According to PET-OMat-S (machine-learned potential), InHgPSe [R3m, rhombohedral] has an E_form of -0.2 eV per atom.
According to DFT (PBEsol), Pt4Mo [I4/m, tetragonal] has an E_form of -0.3 eV per atom.
At the DFT-LDA level, AuNaTe2 [C2/m, monoclinic] (remark: doubtful: it includes the strain energy of another functional's geometry) shows an E_form of -0.4 eV per atom.
According to HSE06 hybrid DFT, W2MoSe4Te2 [P-6m2] (remark: doubtful: it includes the strain energy of another functional's geometry) has an E_form of -0.5 eV per atom.
At the optB88-vdW level, BeMg3S2Te2 [R3m] shows an E_form of -1.1 eV per atom.
According to HSE06 hybrid DFT, Y4LuSb5 [I4/m] (remark: doubtful: it includes the strain energy of another functional's geometry) has an E_form of -1.4 eV per atom.
At the r2SCAN+rVV10 level, NiRh4Mo3 [Cmm2, orthorhombic] shows an E_form of 0.0 eV per atom.
At the r2SCAN+rVV10 level, Cu2CrCl6 [R3] (remark: doubtful) shows an E_form of -1.0 eV per atom.
According to rVV10, C6H9GaF3NO [P2_1/c, monoclinic] has an E_form of -0.7 eV per atom.
At the DFT-LDA level, Au2Mo [Immm, orthorhombic] (remark: doubtful: it includes the strain energy of another functional's geometry) shows an E_form of 0.3 eV per atom.
According to r2SCAN meta-GGA, Al2Ti5C2N [R-3m, rhombohedral] has an E_form of -1.1 eV per atom.
At the r2SCAN meta-GGA level, FeAlAg2Cl6I2 [P1, triclinic] (ferromagnetically ordered) shows an E_form of -1.0 eV per atom.